[PBEsol on rescaled r2SCAN geometries] rhenium (Re) [P63/mmc, hexagonal], freestanding 1.12 nm thick membrane with (0001) surface orientation, made, thickness of 5 atomic planes (remark: not checked against measurements): excess energy with respect to bulk at 0 K = 0.497 eV/atom, effective surface energy γ_eff at 0 K (excess energy per nominal area) = 3.04 J m-2
[DFT-r2SCAN] wurtzite gallium(III) nitride [P63mc, hexagonal], Ga self-interstitial next to a B substitutional on Ga (Ga_i–B_Ga), lowest-energy configuration for each charge state (remark: one charge would lose its carrier to a band; not checked against measurements): (+/0) donor level above the valence band = 2.38 eV, ∂(ε(+1/0) − E_VBM)/∂P = 9 meV/GPa, pressure derivative of the (+1/0) level depth below the conduction-band minimum = 26 meV/GPa
[r2SCAN on r2SCAN+rVV10 geometries] S-site-doped 2H-WS2 (P63/mmc) with an atomic ratio N/(S + N) of 1% (3.7×10²⁰ cm⁻³), layered crystal in bulk form, neutral dopant superlattice, r2SCAN+rVV10 cell parameters of the undoped host, SOC excluded (remark: not checked against measurements): depth of the Fermi level below the VBM (pristine host, same hole density, compensating jellium) = 0.268 eV
[DD-PBE0 on HSE06 geometries] 4H-silicon carbide [P63mc, hexagonal], interstitial Ru atom (Ru_i), 4H polytype, charge -1, spin 1/2, about C1 symmetry, nucleus: Si with 4 C at 1.86 to 2.00 Å and 1 Ru at 2.29 Å, 2.29 Å from the atom with the most spin (remark: the isotropic part lacks core polarization): A_iso(²⁹Si) = 12.3 MHz, b(²⁹Si) (A∥ = a + 2b) = -0.51 MHz
[LAK on r2SCAN geometries] amorphous In-Ga-Zn oxide (In:Ga:Zn = 1:3:2), O atom (bonded to 1 In, 1 Ga and 1 Zn; 3.53 Å from the defect) at an O vacancy holding one H (charge -1; as H on metal; the missing O was bonded to 2 Ga and 1 Zn; nearest metals Ga at 1.5 Å, Ga at 1.7 Å, Zn at 2.3 Å, Ga at 3.2 Å and Ga at 3.3 Å) (remark: such values missed their lab check; a learned potential made the glass; metals trap two of the electrons, and in HSE06 such forms are almost never as stable as charge +1): nuclear quadrupole coupling constant C_Q of ¹⁷O = 4.56 MHz
[DFT-r2SCAN] Cl diffusion in the Ir bulk (remark: this method missed its lab check): relative energy of substitutional Cl, referenced to the most stable Cl state there = 0.20 eV, energy difference between the substitutional Cl–vacancy pair on Ir sites and the most stable state of Cl there = 0.00 eV
[harmonic transition-state theory on RPBE//rev-vdW-DF2] reaction Al(CH3)2Cl* → Al(CH3)Cl* + CH3* on Al-terminated θ-CuAl2(001) precovered with 1.1 iPr-amd per nm², 1.83 nm² cell, iPr-amd: N,N'-diisopropylacetamidinate (remark: may be too fast, as any rise to the separated fragments isn't counted): log10 of the forward rate constant in s⁻¹ at 200 °C = 5.7, log10 of the forward rate constant in s⁻¹ at 300 °C = 6.7, log10 of the forward rate constant in s⁻¹ at 400 °C = 7.4, log10 of the unblocked reaction probability per gas-surface encounter at 300 °C (no blocking by the layer) = -9.9
[ωB97M-V/C-PCM//B3LYP-D4] the aqueous cleavage of the Zn-Se bond of Zn(OH)(H2O)2-SeH (a cluster model of ZnSe) by acid hydrolysis with H3O⁺, 3 further explicit waters, etchant at 1 mol/L, hydrolysis (remark: this method missed its lab check; the metal has fewer neighbors than in many solids, so may react far more easily than its film; the metal may hold too few waters; ωB97M-V's barriers on metals are below measured ones): effective activation Gibbs energy at 25 °C (maximum rise above the lowest preceding minimum, reactants included) = 50.8 kJ/mol, log10(k_Eyring/s⁻¹) per bond at 25 °C with 1 mol/L etchant = 3.9
[rev-vdW-DF2 with HSE06 band edges] gamma-InSe [R3m], interstitial Fe, with the pure elements as reservoirs (remark: a lower state may be missing; not checked against measurements): defect formation enthalpy with the Fermi energy at midgap = 2.06 eV, most stable charge state with the Fermi level at midgap = 1 e
[HSE06 + one-dimensional multiphonon theory] sapphire (aluminium oxide), interstitial Ta atom (Ta_i), total spin moment of 2 μB in the -1 charge state and 1 μB in the -2 charge state, with a metastable structure in the -2 charge state (remark: one charge is never the lowest (negative U); the spin is unsure; other routes probably dominate; such values missed their lab check badly, and real capture can be far faster): σn (direct multiphonon, 300 K, q = -1) = 4.1e-19 cm², σn (direct multiphonon, 150 K, q = -1) = 1.2e-19 cm², σn (direct multiphonon, 450 K, q = -1) = 6.5e-19 cm², Cn (300 K, direct multiphonon capture, defect charge q = -1 before capture) = 7.7e-12 cm³/s, activation energy of the electron capture cross-section near 300 K, charge state -1 = 0.04 eV
[PBEsol ΔSCF on r2SCAN+rVV10 geometries] clean (010) surface of β-Ga2O3, surface Ga atom (bonded to 3 O, and to O of the adsorbate; 0.4 Å below the adsorbate-free surface's top heavy atom) beside intact adsorbed HCOOH, surface coverage 0.73 nm⁻² (remark: its lab check passed, but had no case like this; the surface is metastable, as it has a lower form; at best metastable, as a reacted form is lower; a bond of the surface opens): ΔBE(Ga 2p3/2) vs. the substrate peak = 0.28 eV
[r2SCAN+rVV10] OH-terminated α-cristobalite SiO2(101) with 4.9 single Si-OH groups per nm², band of the antisymmetric Hf-Cl stretch of Cl bonded to Hf (mixed with the torsion of OH bonded to Si; one mode per cell) at the reacting site before the step O-HfCl3* + H2 → O-HfHCl2* + HCl (earlier: HfCl4 binds at O-H and loses Cl as HCl), cell covering 1.6 square nanometres (remark: such values missed their lab check in r2SCAN+rVV10; less sure, as it couples to atoms that were held): harm. freq. = 366 1/cm, harmonic wavenumber with deuterium substituted for hydrogen = 356 1/cm
[optB88-vdW//rev-vdW-DF2] the reaction HCOOH* → HCOO* + H* on Ru(10-15) precovered with 1.2 dmpd per nm², 1.69 nm² cell, dmpd: 2,4-dimethylpentadienyl (remark: not checked against measurements): ΔrE for separately adsorbed species = -1.32 eV
[HSE06 on r2SCAN+rVV10 geometries] perovskite SrTiO3/SrHfO3 (001) superlattice, period of 1 + 3 cation planes, relaxed to zero stress (remark: not checked against measurements): ΔE vs. 0.25 SrTiO3 (perovskite) + 0.75 SrHfO3 (perovskite) = 39.4 meV per formula unit
[LAK on r2SCAN geometries] amorphous indium zinc oxide with an atomic In:Zn ratio of 2:1, O atom (neighbours In at 2.13 Å (which has 6 O), In at 2.18 Å (5 O), In at 2.19 Å (6 O), In at 2.23 Å (4 O); 2.61 Å from the defect) at an O vacancy with one H 3.1 Å away (charge 0; as H on metal; the missing O was bonded to 3 In and 1 Zn; the metals nearest to the vacant site are In at 1.8 Å, In at 2.2 Å, In at 2.2 Å, In at 3.4 Å and In at 3.5 Å) (remark: not checked against measurements; a learned potential made the glass; the structure isn't a minimum in HSE06; this form is never the stable one in HSE06): ¹⁷O isotropic hyperfine coupling constant = -26.6 MHz, ¹⁷O hyperfine tensor eigenvalue closest to zero = -18.0 MHz, principal ¹⁷O hyperfine coupling constant of intermediate magnitude = -18.5 MHz, principal value of A(¹⁷O) with the largest magnitude = -43.3 MHz
[DFT-PBEsol] hydroxylated (0001) face of La2O3 in the hexagonal phase with an areal density of 10.0 OH per nm², band of the O-H stretch of weakly hydrogen-bonded OH bonded to three La (the lower in wavenumber of 2 such; one mode per cell) at the reacting site after the step O-H* + HfCl4 → O-HfCl3* + HCl, cell covering 1.2 square nanometres (remark: such values missed their lab check in r2SCAN+rVV10; one of several forms of this termination; the product may have lower forms): harm. freq. = 3484 1/cm
[DFT-r2SCAN] palladium (Pd) [Fm-3m, cubic], interstitial Ar atom (Ar_i), kick-out configuration with Ar on the Pd site, P_Ar = 1 bar, in the absence of compound formation (remark: not checked against measurements; run without spin, though r2SCAN would give the crystal moments; the small cell strains the interstitial, raising its energy): log10 of the equilibrium concentration of dissolved Ar in atoms per host atom at 100 °C = -118.6, log10 of the equilibrium concentration of dissolved Ar in atoms per host atom at 400 °C = -68.0, log10 of the equilibrium concentration of dissolved Ar in atoms per host atom at 800 °C = -44.5
[LAK on r2SCAN geometries] amorphous indium zinc oxide with an atomic In:Zn ratio of 1:1, Zn atom (bonded to 4 O; 3.70 Å from the defect) at interstitial H (charge -1; as a hydroxyl; nearest metals Zn at 2.6 Å, Zn at 2.6 Å, In at 2.7 Å, In at 2.7 Å and Zn at 3.0 Å) (remark: such values missed their lab check; a learned potential made the glass; it may ionize in a larger cell; metals trap two of the electrons, and in HSE06 such forms are almost never as stable as charge +1; includes a lasting rearrangement of the glass): ⁶⁷Zn C_Q = 27.6 MHz
[DFT-r2SCAN] Be diffusion in the Rh bulk (remark: this method missed its lab check): activation energy of diffusion, Ea, with any defect formation energy included = 3.01 eV
[optB88-vdW//rev-vdW-DF2] Ni(CO) on Ni-terminated δ-Ni2Si(100) (b < a < c setting) with 5.7 CO nm⁻² preadsorbed, 1.05 nm² of surface per periodic cell (remark: the same calculation in rev-vdW-DF2 missed its lab check on clean surfaces): formation energy w.r.t. Ni(s) + CH4(g) + H2O(g) + H2(g) = 0.95 eV, coverage-induced change in adsorption energy from the clean surface (positive if weaker) = 0.12 eV
[DFT-r2SCAN] rhombohedral lanthanum aluminum oxide [R-3c, rhombohedral], Sr substitutional on La (Sr_La), defect charge of -1: mean Bader charge on 3 O atoms at 2.6 Å from the defect centre = -1.58 e, mean Bader charge on 6 O atoms at 2.7 Å from the defect centre = -1.57 e, mean Bader charge on 3 O atoms at 2.9 Å from the defect centre = -1.56 e, mean Bader charge on 4 Al atoms at 3.3 Å from the defect centre = 2.52 e
[DFT-r2SCAN] amorphous indium zinc oxide with an atomic In:Zn ratio of 1:5, Zn atom (bonded to 4 O; 3.58 Å from the defect) at interstitial H (charge -1; as H on metal; nearest metals Zn at 1.7 Å, In at 1.9 Å, In at 2.8 Å, Zn at 2.8 Å and Zn at 2.9 Å) (remark: not checked against measurements; a learned potential made the glass; usually not the lowest form at this charge; without the cell's charged background, about 0.2 eV higher per unit of positive charge; with the core hole its sign may differ): ΔEB(Zn 1s, initial state) with respect to the pristine-film Zn average = -0.09 eV, Zn 1s BE shift (initial state only, same atom, defective minus pristine) = -0.01 eV
[optB86b-vdW on r2SCAN geometries] rhodium silicide (RhSi) [Pnma, orthorhombic], solute Cu atoms, Δμi ≤ 0 and vacancy E_f ≥ 0 as the only bounds on the rich limits, no limits from other compounds (remark: the same calculation in r2SCAN missed its lab check; this route is in doubt): equilibrium activation energy for diffusion by the Rh vacancy mechanism, relative to its most stable site (Rh-rich limit) = 5.92 eV, Si-rich equilibrium activation enthalpy of diffusion via V_Rh, with its most stable site as the zero of energy = 3.63 eV
[ωB97M-V//ωB97X-D3(BJ)] the gas-phase abstraction Ni(tmeda)Cl2 + F → Ni(CH3N(CH2)CH2CH2N(CH3)CH3)Cl2 + HF, tmeda: tetramethylethylenediamine (remark: this method missed its lab check on transition metals' reaction enthalpies; spin-contaminated): reaction enthalpy ΔHr (298 K) = -205.3 kJ/mol, ΔG of reaction at 100 °C and 1 bar = -211.1 kJ/mol, ΔG of reaction at 200 °C and 1 bar = -212.6 kJ/mol, ΔG of reaction at 300 °C and 1 bar = -214.1 kJ/mol, ΔG of reaction at 400 °C and 1 bar = -215.6 kJ/mol